Q: What does rev-vdW-DF2 give for YTe3 in #63?
A: The density of states N(E) averaged over approximately EF ± 0.2 eV is 0.236 states/eV per atom.